Formula, Space group, Method, Remark, Energy of formation [eV per atom], experiment
Sc₃ZnAl₃Si₂, "P6̄2m, No. 189", LDA, -, -0.6, -
Mg6ZnO7, R-3m, PBEsol, -, -2.6, -
Sc₂HfRu₂, "P3̄m1, No. 164", RPA@r²SCAN, -, -0.4, -
MgSiO3 post-perovskite, Cmcm, PBEsol+D3(BJ), doubtful: it includes the strain energy of another functional's geometry, -2.8, "MgSiO3 (enstatite, Pbca): formation enthalpy -1548.9 kJ/mol (298 K)"
In₃AlN₃Sb, "Cm, No. 8", r²SCAN-L, -, -0.1, -
YScNi₂Al₄, "Amm2, No. 38", HSE06, doubtful: it includes the strain energy of another functional's geometry, -0.7, -
ordered Zn₀.₅Hg₀.₅Se, "P3m1, No. 156", r²SCAN+SOC, -, -0.5, -
In5N2PSbAs, Cm, r²SCAN+SOC, doubtful: it includes the strain energy of another functional's geometry, -0.1, -
ZrSnO4, C2/c, PBEsol, -, -2.6, -
Be₃Zn₃S₅Se, "P3m1, No. 156", PET-OMAD-S (machine-learned potential), -, -0.9, -
SrSnAs, "Cmcm, No. 63", optB86b-vdW, doubtful: it includes the strain energy of another functional's geometry, -0.7, -
InGeSb, "R3̄m, No. 166", PET-OMAD-S (machine-learned potential), -, 0.1, -